Calculated properties

Task: estimate the MACE-MPA-0 (machine-learned potential) result for Fe at the Mn position (Fe_Mn) in GaGeMn [P4/nmm] (site fraction 1/8).
Answer: ΔE_sub 0.13 eV